Calculated properties

Ta3RuCN3 (Pm, monoclinic) by DFT (PBEsol) (remark: without LO-TO splitting) → highest zone-center phonon 694 cm-1
SrMgS2O8 (P-3m1, trigonal) by HSE06 hybrid DFT (remark: without LO-TO splitting) → highest zone-center phonon 1234 cm-1
CsRbThPbS4 (P2/m, monoclinic) by HSE06 hybrid DFT (remark: without LO-TO splitting) → highest zone-center phonon 291 cm-1
MgHgSn2As3P (P1, triclinic), under biaxial strain of +0.75% in the (001) plane by r2SCAN meta-GGA (remark: without LO-TO splitting) → highest zone-center phonon 338 cm-1
SrOBr (C2/m) by r²SCAN+D3(BJ) (remark: without LO-TO splitting) → highest zone-center phonon 854 cm-1
Rh2In2Sn (P-3m1, trigonal), under biaxial strain of +3% in the (0001) plane by DFT (PBEsol) (remark: without LO-TO splitting) → highest zone-center phonon 209 cm-1
PdMn8 (I4/mmm) by DFT (PBEsol) (remark: without LO-TO splitting) → highest zone-center phonon 325 cm-1
GaAl4As2Bi3 (I-4m2, tetragonal) by r2SCAN meta-GGA (remark: without LO-TO splitting) → highest zone-center phonon 342 cm-1
CdLaY (Cmcm) by PET-MAD-S 1.6 (machine-learned potential) (remark: without LO-TO splitting) → highest zone-center phonon 130 cm-1
CrB-type ScSi (Cmcm, orthorhombic), at p = 7.5 GPa by PET-OMat-S (machine-learned potential) (remark: without LO-TO splitting) → highest zone-center phonon 420 cm-1
PbGe3O8 (P2/m) by PET-MAD-S 1.6 (machine-learned potential) (remark: without LO-TO splitting) → highest zone-center phonon 811 cm-1
La3Ga2 (I4/mmm, tetragonal), using the La3Cd2 cell parameters by HSE06 hybrid DFT (remark: without LO-TO splitting) → highest zone-center phonon 110 cm-1
ZrTiO4Br4 (C2, monoclinic) by MACE-MPA-0+D3(BJ) (machine-learned potential) (remark: without LO-TO splitting) → highest zone-center phonon 892 cm-1
BaPt2Cu2 (I4/mmm, tetragonal) by HSE06 hybrid DFT (remark: without LO-TO splitting) → highest zone-center phonon 164 cm-1
BaBiPO6 (P312, trigonal) by DFT (PBEsol) (remark: without LO-TO splitting) → highest zone-center phonon 694 cm-1
LiVTe2 (P63/mmc, hexagonal), under biaxial strain of -1% in the (0001) plane by r2SCAN meta-GGA (remark: without LO-TO splitting) → highest zone-center phonon 337 cm-1
MgCu2Se2 (R-3m, rhombohedral) by DFT (PBEsol) (remark: without LO-TO splitting) → highest zone-center phonon 310 cm-1
BaMg3SnN4 (Cm, monoclinic) by r2SCAN meta-GGA (remark: without LO-TO splitting) → highest zone-center phonon 685 cm-1
CsClF (I4/mmm, tetragonal) by r2SCAN meta-GGA (remark: without LO-TO splitting) → highest zone-center phonon 411 cm-1
La2O2Se (P-3m1, trigonal), at p = 0.5 GPa by DFT (PBEsol) (remark: without LO-TO splitting) → highest zone-center phonon 388 cm-1
CuAlSe2 (P42/m, tetragonal) by WC (remark: without LO-TO splitting) → highest zone-center phonon 427 cm-1
A15 Cr3Si, under biaxial strain of -3% in the (111) plane by r2SCAN meta-GGA (remark: without LO-TO splitting) → highest zone-center phonon 466 cm-1
ordered HgSe0.75Te0.25 (R3m, rhombohedral), under biaxial strain of -1.2% in the (11-20) plane by PET-MAD-S 1.6 (machine-learned potential) (remark: without LO-TO splitting) → highest zone-center phonon 176 cm-1
Hf4Al2CB (P-3m1, trigonal) by DFT (PBEsol) (remark: without LO-TO splitting) → highest zone-center phonon 590 cm-1